Crystal	Space group	System	Functional	Remark	Result	lab value
In5PSb4	R3m	-	PET-OMAD-S (machine-learned potential)	-	E_f -0.1 eV atom⁻¹	-
CsLiHgS2	I-4m2, No. 119	-	DFT-PBEsol	without LO-TO splitting	highest Γ-point phonon frequency 304 cm⁻¹	-
HfH2SeS	C2/m, No. 12	-	rVV10	doubtful	conduction-band effective mass 0.50 m₀	-
Ru4RhAg	P-6m2	-	DFT-PBEsol	-	volume per atom 14 Å³ per atom	-
PtPbBiO6	P312	+2.4% biaxial strain in the (0001) plane	DFT-PBEsol	without LO-TO splitting	highest Γ-point phonon frequency 548 cm⁻¹	-
HfRhNiCu	Pmmm, No. 47	-	WC	-	volume per atom 14 Å³ per atom	-
PtNiSi	P4_2/mmc, No. 131	-	GAM	without LO-TO splitting	highest Γ-point phonon frequency 425 cm⁻¹	-
TaPt	P4/nmm, No. 129	-	RPA@r²SCAN	-	E_f -0.7 eV atom⁻¹	-
PbCd2S3	Imm2	-	rev-vdW-DF2	-	volume per atom 29 Å³ per atom	-
alpha-MgCl2	R-3m	+5.4% shear strain between [1-100] and [11-20]	SOGGA11-X	-	calculated lowest direct band-gap energy E_dir 8.850 eV	unstrained MgCl2 (R-3m): band gap = 9.2 eV
ZrWIr6	P4/mmm, No. 123	lattice parameters set to TaWIr6 values	DFT-HSE06	-	calculated bandgap energy 0.0 eV	-
In4Te3N	Pm-3m, No. 221	-	WC	-	mean density of states in a window of roughly ±0.4 eV centred on EF 0.422 states/eV per atom	-
MgAgAl4	C2/m, No. 12	-	DFT-r2SCAN	-	wavenumber of the lowest-lying optical phonon at the Brillouin zone centre (negative if imaginary) 84.35 cm⁻¹	-
ZnSnO3	Amm2	-	MACE-MPA-0 (machine-learned potential)	-	volume per atom 17 Å³ per atom	-
CaAg3Ga2	Cmmm, No. 65	ε_biax = +2% in the (001) plane, all other strains zero	HISS	doubtful	E_strained − E_unstrained 7.195 meV atom⁻¹	-
NaScAg2Cl6	R3	+1.5% biaxial strain in the (0001) plane, other dimensions held	DD-RSH-CAM	-	calculated lowest direct band-gap energy E_dir 6.308 eV	-